When ZnSiTe<sub>3</sub> [C2/m] is calculated with r²SCAN+rVV10, the magnetization M is 0.00 μB per atom.
We ran r²SCAN+U on FeClF<sub>2</sub> [C222<sub>1</sub>] and found that its calculated density is 3.65 g/cm³ and its ΔE vs. competing phases is 67 meV per atom.